Simulation summary

Within r²SCAN+U, SnVO₄ (I4₁md, #109) is found to have a spacing between the uppermost valence band and the next one of like spin of 0.16 eV. Within DFT-r2SCAN, MnV4S8 (P63/mmc) is found to have a spacing between the uppermost valence band and the next one of like spin of 0.00 eV. Within DFT-r2SCAN, KFePt₃O₈ (Cm, #8) is found to have a spacing between the uppermost valence band and the next one of like spin of 0.10 eV. Within DFT-r2SCAN, LaMnSbO (P4/nmm, #129) is found to have a spacing between the uppermost valence band and the next one of like spin of 0.00 eV.